* 4H-SiC, vanadium atom occupying a silicon lattice site paired with a silicon-on-carbon antisite, 4H polytype, charge +2, spin 1/2, on the hexagonal site of C and the hexagonal site of Si, about Cs symmetry, nucleus: V with 4 C at 2.14 to 2.39 Å and 6 Si at 2.17 to 2.64 Å, part of the defect and with the most spin: r2SCAN on HSE06 geometries (remark: not checked against measurements) vanadium-51 quadrupolar coupling CQ -5.32 MHz